{"compound": "Mg2LuSbO6", "space_group": "C2/m, monoclinic", "method": "AM05", "remark": "doubtful", "hole effective mass (harmonic mean over directions) [m_0]": 1.312}
{"compound": "Ir7Hg", "space_group": "Fm-3m, cubic", "method": "DFT-LDA", "remark": "doubtful", "electronic density of states near the Fermi level (within about 0.2 eV) [states/eV per atom]": 1.060}
{"compound": "Ba2CuPd3Zn4", "space_group": "C222, orthorhombic", "method": "OFR2", "electronic density of states near the Fermi level (within about 0.2 eV) [states/eV per atom]": 0.464}
{"compound": "Ga3AlN3Sb", "space_group": "Pm, monoclinic", "method": "GGA-PBEsol", "electronic density of states near the Fermi level (within about 0.2 eV) [states/eV per atom]": 0.189}
{"compound": "Hg2MgSTe2", "space_group": "I-4m2, tetragonal", "system": "ε_biax = +0.5% in the (110) plane", "method": "r²SCAN", "average volume per atom [Å^3/atom]": 31.7}
{"compound": "InGaN2", "space_group": "R-3m", "method": "HSE", "average volume per atom [Å^3/atom]": 10.9}
{"compound": "Mg2Hf2SbAs", "space_group": "Cmcm, orthorhombic", "system": "ε_biax = +0.5% in the (001) plane", "method": "r²SCAN+D3(BJ)-ATM", "average volume per atom [Å^3/atom]": 21.4}
{"compound": "MgZn5SiO8", "space_group": "Immm, orthorhombic", "system": "in the unit cell of Zn5CdSiO8", "method": "HSE", "calculated energy gap [eV]": 3.13}
{"compound": "Pb7S3Se3Te", "space_group": "R3m", "method": "SevenNet-0 (machine-learned potential)", "elastic constant C44 [GPa]": 33.22, "Hill-averaged Poisson ratio": 0.299, "polycrystalline longitudinal elastic wave velocity v_l [km s⁻¹]": 3.048, "isotropic aggregate V_S [km s⁻¹]": 1.632, "Debye characteristic temperature from elastic data [K]": 175.7}
{"compound": "Hf3TaBi2As2", "space_group": "P3m1", "method": "HSE", "average volume per atom [Å^3/atom]": 21.8}
{"compound": "Fe3Cu2", "space_group": "P-3m1, trigonal", "method": "r²SCAN", "magnetic moment [μB/atom]": 1.72}
{"compound": "L12 triiron aluminide", "space_group": "Pm-3m, cubic", "method": "HSE03", "calculated energy gap [eV]": 0.00, "observed": "Fe3Al (Fm-3m): band gap 0 eV (metallic, no gap)"}